Computed values

r2SCAN + spin-orbit coupling gives hole transport in Sb2Se2Te (R3m, No. 160) (remark: The undoped crystal's own electrons and holes change the coefficient by 10 μV/K or more up to 10¹⁹ per cm³ at 600 K and up to 10²⁰ at 900 K, and the second set's often at heavier doping and lower temperature too. Those values hang on the gap, and on giving electrons and holes the same relaxation time. r2SCAN usually makes a gap too narrow. HSE06 gives these bands a gap of 0.32 eV) a thermoelectric power (TEP) at 300 K with doping of 1e+18 per cubic centimetre of 363 μV/K, a thermoelectric power (TEP) at 300 K with doping of 1e+19 per cubic centimetre of 218 μV/K, a thermoelectric power (TEP) at 300 K with doping of 1e+20 per cubic centimetre of 152 μV/K and a thermoelectric power (TEP) at 300 K with doping of 1e+21 per cubic centimetre of 40 μV/K. HSE06 + spin-orbit coupling predicts that hole transport in Mo3S2Se2Te2 (P3m1, No. 156) has a thermoelectric power (TEP) at 300 K with doping of 1e+18 per cubic centimetre of 22 μV/K, a thermoelectric power (TEP) at 300 K with doping of 1e+19 per cubic centimetre of 22 μV/K, a thermoelectric power (TEP) at 300 K with doping of 1e+20 per cubic centimetre of 20 μV/K and a thermoelectric power (TEP) at 300 K with doping of 1e+21 per cubic centimetre of 15 μV/K. HSE06 + spin-orbit coupling predicts that holes in Sc2O2Se (P63/mmc) has a thermoelectric power (TEP) at 300 K with doping of 1e+18 per cubic centimetre of 457 μV/K, a thermoelectric power (TEP) at 300 K with doping of 1e+19 per cubic centimetre of 264 μV/K, a thermoelectric power (TEP) at 300 K with doping of 1e+20 per cubic centimetre of 106 μV/K and a thermoelectric power (TEP) at 300 K with doping of 1e+21 per cubic centimetre of 38 μV/K. r2SCAN + spin-orbit coupling predicts that electron transport in strontium selenite (SrSeO3) (Pnma, No. 62) has a thermoelectric power (TEP) at 300 K with doping of 1e+18 per cubic centimetre of -718 μV/K, a thermoelectric power (TEP) at 300 K with doping of 1e+19 per cubic centimetre of -520 μV/K, a thermoelectric power (TEP) at 300 K with doping of 1e+20 per cubic centimetre of -321 μV/K and a thermoelectric power (TEP) at 300 K with doping of 1e+21 per cubic centimetre of -123 μV/K. HSE06 + spin-orbit coupling gives hole transport in tetragonal hafnium dihydride a thermoelectric power (TEP) at 300 K with doping of 1e+18 per cubic centimetre of -5 μV/K, a thermoelectric power (TEP) at 300 K with doping of 1e+19 per cubic centimetre of -5 μV/K, a thermoelectric power (TEP) at 300 K with doping of 1e+20 per cubic centimetre of -5 μV/K and a thermoelectric power (TEP) at 300 K with doping of 1e+21 per cubic centimetre of -4 μV/K. HSE06 + spin-orbit coupling gives electron transport in CdMg2S4Zn (I-42m, No. 121) a thermoelectric power (TEP) at 300 K with doping of 1e+18 per cubic centimetre of -308 μV/K, a thermoelectric power (TEP) at 300 K with doping of 1e+19 per cubic centimetre of -131 μV/K and a thermoelectric power (TEP) at 300 K with doping of 1e+20 per cubic centimetre of -35 μV/K. HSE06 + spin-orbit coupling gives electron transport in O7P2Rb2Sr (C2/c, No. 15) a thermoelectric power (TEP) at 300 K with doping of 1e+18 per cubic centimetre of -398 μV/K, a thermoelectric power (TEP) at 300 K with doping of 1e+19 per cubic centimetre of -208 μV/K and a thermoelectric power (TEP) at 300 K with doping of 1e+20 per cubic centimetre of -68 μV/K. r2SCAN + spin-orbit coupling gives electrons in C14H10CdN6S2 (P-1) a thermoelectric power (TEP) at 300 K with doping of 1e+18 per cubic centimetre of -664 μV/K, a thermoelectric power (TEP) at 300 K with doping of 1e+19 per cubic centimetre of -465 μV/K, a thermoelectric power (TEP) at 300 K with doping of 1e+20 per cubic centimetre of -268 μV/K and a thermoelectric power (TEP) at 300 K with doping of 1e+21 per cubic centimetre of -74 μV/K. r2SCAN + spin-orbit coupling gives electron transport in Ba3O8Ta2 (R-3m, No. 166) a thermoelectric power (TEP) at 300 K with doping of 1e+18 per cubic centimetre of -392 μV/K, a thermoelectric power (TEP) at 300 K with doping of 1e+19 per cubic centimetre of -202 μV/K and a thermoelectric power (TEP) at 300 K with doping of 1e+20 per cubic centimetre of -63 μV/K. HSE06 + spin-orbit coupling predicts that hole transport in MgO6PdTe (P-31c, No. 163) has a thermoelectric power (TEP) at 300 K with doping of 1e+18 per cubic centimetre of 779 μV/K, a thermoelectric power (TEP) at 300 K with doping of 1e+19 per cubic centimetre of 581 μV/K, a thermoelectric power (TEP) at 300 K with doping of 1e+20 per cubic centimetre of 383 μV/K and a thermoelectric power (TEP) at 300 K with doping of 1e+21 per cubic centimetre of 188 μV/K. r2SCAN + spin-orbit coupling predicts that electron transport in Be3O4Zn (I-42m, No. 121) has a thermoelectric power (TEP) at 300 K with doping of 1e+18 per cubic centimetre of -390 μV/K, a thermoelectric power (TEP) at 300 K with doping of 1e+19 per cubic centimetre of -201 μV/K and a thermoelectric power (TEP) at 300 K with doping of 1e+20 per cubic centimetre of -62 μV/K. r2SCAN + spin-orbit coupling gives electron transport in chalcopyrite As2MgSn a thermoelectric power (TEP) at 300 K with doping of 1e+18 per cubic centimetre of -202 μV/K, a thermoelectric power (TEP) at 300 K with doping of 1e+19 per cubic centimetre of -67 μV/K and a thermoelectric power (TEP) at 300 K with doping of 1e+20 per cubic centimetre of -36 μV/K. HSE06 + spin-orbit coupling predicts that electron transport in Nb4O15Sr5 (P-3m1, No. 164) has a thermoelectric power (TEP) at 300 K with doping of 1e+18 per cubic centimetre of -538 μV/K, a thermoelectric power (TEP) at 300 K with doping of 1e+19 per cubic centimetre of -344 μV/K, a thermoelectric power (TEP) at 300 K with doping of 1e+20 per cubic centimetre of -184 μV/K and a thermoelectric power (TEP) at 300 K with doping of 1e+21 per cubic centimetre of -114 μV/K. HSE06 + spin-orbit coupling predicts that electron transport in As3Ga2In (Cc, No. 9) has a thermoelectric power (TEP) at 300 K with doping of 1e+18 per cubic centimetre of -138 μV/K and a thermoelectric power (TEP) at 300 K with doping of 1e+19 per cubic centimetre of -41 μV/K. r2SCAN + spin-orbit coupling gives hole transport in potassium hexafluoroniobate (KNbF6) (P4_2/mcm, No. 132) (remark: The holes are so heavy that they may hop rather than move in bands, which the calculation assumes) a thermoelectric power (TEP) at 300 K with doping of 1e+18 per cubic centimetre of 782 μV/K, a thermoelectric power (TEP) at 300 K with doping of 1e+19 per cubic centimetre of 584 μV/K, a thermoelectric power (TEP) at 300 K with doping of 1e+20 per cubic centimetre of 387 μV/K and a thermoelectric power (TEP) at 300 K with doping of 1e+21 per cubic centimetre of 201 μV/K. HSE06 + spin-orbit coupling gives electron transport in half-Heusler NiSbSc a thermoelectric power (TEP) at 300 K with doping of 1e+18 per cubic centimetre of -580 μV/K, a thermoelectric power (TEP) at 300 K with doping of 1e+19 per cubic centimetre of -385 μV/K, a thermoelectric power (TEP) at 300 K with doping of 1e+20 per cubic centimetre of -194 μV/K and a thermoelectric power (TEP) at 300 K with doping of 1e+21 per cubic centimetre of -53 μV/K. HSE06 + spin-orbit coupling gives holes in Li2NbO3 (C2/m) a thermoelectric power (TEP) at 300 K with doping of 1e+18 per cubic centimetre of 622 μV/K, a thermoelectric power (TEP) at 300 K with doping of 1e+19 per cubic centimetre of 425 μV/K, a thermoelectric power (TEP) at 300 K with doping of 1e+20 per cubic centimetre of 234 μV/K and a thermoelectric power (TEP) at 300 K with doping of 1e+21 per cubic centimetre of 86 μV/K. r2SCAN + spin-orbit coupling gives electron transport in rhodium trifluoride (RhF3) (R-3c, No. 167) (remark: The undoped crystal's own electrons and holes change the coefficient by 10 μV/K or more up to 10¹⁸ per cm³ at 900 K, and the second set's often at heavier doping and lower temperature too. Those values hang on the gap, and on giving electrons and holes the same relaxation time. r2SCAN usually makes a gap too narrow. HSE06 gives these bands a gap of 3.12 eV) a thermoelectric power (TEP) at 300 K with doping of 1e+18 per cubic centimetre of -784 μV/K, a thermoelectric power (TEP) at 300 K with doping of 1e+19 per cubic centimetre of -585 μV/K, a thermoelectric power (TEP) at 300 K with doping of 1e+20 per cubic centimetre of -388 μV/K and a thermoelectric power (TEP) at 300 K with doping of 1e+21 per cubic centimetre of -199 μV/K. r2SCAN + spin-orbit coupling predicts that electron transport in BiKO2 (C2/c, No. 15) has a thermoelectric power (TEP) at 300 K with doping of 1e+18 per cubic centimetre of -457 μV/K, a thermoelectric power (TEP) at 300 K with doping of 1e+19 per cubic centimetre of -262 μV/K, a thermoelectric power (TEP) at 300 K with doping of 1e+20 per cubic centimetre of -95 μV/K and a thermoelectric power (TEP) at 300 K with doping of 1e+21 per cubic centimetre of -22 μV/K. HSE06 + spin-orbit coupling gives electrons in CaYCuS3 (Cmcm) a thermoelectric power (TEP) at 300 K with doping of 1e+18 per cubic centimetre of -458 μV/K, a thermoelectric power (TEP) at 300 K with doping of 1e+19 per cubic centimetre of -264 μV/K, a thermoelectric power (TEP) at 300 K with doping of 1e+20 per cubic centimetre of -99 μV/K and a thermoelectric power (TEP) at 300 K with doping of 1e+21 per cubic centimetre of -24 μV/K. HSE06 + spin-orbit coupling predicts that hole transport in CdLi2O4Si (Pmn2_1, No. 31) has a thermoelectric power (TEP) at 300 K with doping of 1e+18 per cubic centimetre of 724 μV/K, a thermoelectric power (TEP) at 300 K with doping of 1e+19 per cubic centimetre of 526 μV/K, a thermoelectric power (TEP) at 300 K with doping of 1e+20 per cubic centimetre of 330 μV/K and a thermoelectric power (TEP) at 300 K with doping of 1e+21 per cubic centimetre of 153 μV/K. HSE06 + spin-orbit coupling gives electron transport in Hf2InPt2Sb (I-42d, No. 122) a thermoelectric power (TEP) at 300 K with doping of 1e+18 per cubic centimetre of -569 μV/K, a thermoelectric power (TEP) at 300 K with doping of 1e+19 per cubic centimetre of -372 μV/K, a thermoelectric power (TEP) at 300 K with doping of 1e+20 per cubic centimetre of -186 μV/K and a thermoelectric power (TEP) at 300 K with doping of 1e+21 per cubic centimetre of -46 μV/K. r2SCAN + spin-orbit coupling predicts that electron transport in AsCaMg2Sb (P3m1, No. 156) has a thermoelectric power (TEP) at 300 K with doping of 1e+18 per cubic centimetre of -545 μV/K, a thermoelectric power (TEP) at 300 K with doping of 1e+19 per cubic centimetre of -348 μV/K, a thermoelectric power (TEP) at 300 K with doping of 1e+20 per cubic centimetre of -165 μV/K and a thermoelectric power (TEP) at 300 K with doping of 1e+21 per cubic centimetre of -41 μV/K. r2SCAN + spin-orbit coupling predicts that electron transport in Na2O7Si2Zn2 (Ama2, No. 40) has a thermoelectric power (TEP) at 300 K with doping of 1e+18 per cubic centimetre of -392 μV/K, a thermoelectric power (TEP) at 300 K with doping of 1e+19 per cubic centimetre of -202 μV/K and a thermoelectric power (TEP) at 300 K with doping of 1e+20 per cubic centimetre of -64 μV/K. r2SCAN + spin-orbit coupling gives hole transport in B4Rh8Zn5 (Cmmm, No. 65) (remark: The undoped crystal's own electrons and holes change the coefficient by 10 μV/K or more up to 10²¹ per cm³ at 300 K, up to 10²¹ at 600 K and up to 10²¹ at 900 K, and the second set's often at heavier doping and lower temperature too. Those values hang on the overlap, and on giving electrons and holes the same relaxation time. r2SCAN can close a real gap) a thermoelectric power (TEP) at 300 K with doping of 1e+18 per cubic centimetre of 3 μV/K, a thermoelectric power (TEP) at 300 K with doping of 1e+19 per cubic centimetre of 3 μV/K, a thermoelectric power (TEP) at 300 K with doping of 1e+20 per cubic centimetre of 3 μV/K and a thermoelectric power (TEP) at 300 K with doping of 1e+21 per cubic centimetre of 2 μV/K. HSE06 + spin-orbit coupling predicts that hole transport in AlNOZn (Pmc2_1, No. 26) has a thermoelectric power (TEP) at 300 K with doping of 1e+18 per cubic centimetre of 602 μV/K, a thermoelectric power (TEP) at 300 K with doping of 1e+19 per cubic centimetre of 405 μV/K, a thermoelectric power (TEP) at 300 K with doping of 1e+20 per cubic centimetre of 222 μV/K and a thermoelectric power (TEP) at 300 K with doping of 1e+21 per cubic centimetre of 77 μV/K. HSE06 + spin-orbit coupling predicts that hole transport in palmierite-type Ba3Nb2O8 has a thermoelectric power (TEP) at 300 K with doping of 1e+18 per cubic centimetre of 789 μV/K, a thermoelectric power (TEP) at 300 K with doping of 1e+19 per cubic centimetre of 590 μV/K, a thermoelectric power (TEP) at 300 K with doping of 1e+20 per cubic centimetre of 392 μV/K and a thermoelectric power (TEP) at 300 K with doping of 1e+21 per cubic centimetre of 194 μV/K. HSE06 + spin-orbit coupling gives hole transport in bismuth pyrotitanate (Bi2Ti2O7) (C2/m, No. 12) a thermoelectric power (TEP) at 300 K with doping of 1e+18 per cubic centimetre of 602 μV/K, a thermoelectric power (TEP) at 300 K with doping of 1e+19 per cubic centimetre of 404 μV/K, a thermoelectric power (TEP) at 300 K with doping of 1e+20 per cubic centimetre of 213 μV/K and a thermoelectric power (TEP) at 300 K with doping of 1e+21 per cubic centimetre of 66 μV/K. r2SCAN + spin-orbit coupling gives electron transport in AlO5ScSr2 (Ima2, No. 46) a thermoelectric power (TEP) at 300 K with doping of 1e+18 per cubic centimetre of -417 μV/K, a thermoelectric power (TEP) at 300 K with doping of 1e+19 per cubic centimetre of -225 μV/K and a thermoelectric power (TEP) at 300 K with doping of 1e+20 per cubic centimetre of -76 μV/K. r2SCAN + spin-orbit coupling gives hole transport in Cd2OS (Cm, No. 8) (remark: The undoped crystal's own electrons and holes change the coefficient by 10 μV/K or more up to 10¹⁸ per cm³ at 600 K and up to 10¹⁹ at 900 K, and the second set's often at heavier doping and lower temperature too. Those values, of which some even have their sign reversed, hang on the gap, and on giving electrons and holes the same relaxation time. r2SCAN usually makes a gap too narrow. HSE06 gives these bands a gap of 1.19 eV) a thermoelectric power (TEP) at 300 K with doping of 1e+18 per cubic centimetre of 591 μV/K, a thermoelectric power (TEP) at 300 K with doping of 1e+19 per cubic centimetre of 394 μV/K, a thermoelectric power (TEP) at 300 K with doping of 1e+20 per cubic centimetre of 207 μV/K and a thermoelectric power (TEP) at 300 K with doping of 1e+21 per cubic centimetre of 57 μV/K. r2SCAN + spin-orbit coupling gives electron transport in cesium tribromide (CsBr3) (Pnma, No. 62) (remark: The electrons are so heavy that they may hop rather than move in bands, which the calculation assumes) a thermoelectric power (TEP) at 300 K with doping of 1e+18 per cubic centimetre of -753 μV/K, a thermoelectric power (TEP) at 300 K with doping of 1e+19 per cubic centimetre of -555 μV/K, a thermoelectric power (TEP) at 300 K with doping of 1e+20 per cubic centimetre of -357 μV/K and a thermoelectric power (TEP) at 300 K with doping of 1e+21 per cubic centimetre of -162 μV/K. r2SCAN + spin-orbit coupling gives hole transport in CdMgS2 (R3m, No. 160) a thermoelectric power (TEP) at 300 K with doping of 1e+18 per cubic centimetre of 598 μV/K, a thermoelectric power (TEP) at 300 K with doping of 1e+19 per cubic centimetre of 401 μV/K, a thermoelectric power (TEP) at 300 K with doping of 1e+20 per cubic centimetre of 216 μV/K and a thermoelectric power (TEP) at 300 K with doping of 1e+21 per cubic centimetre of 66 μV/K.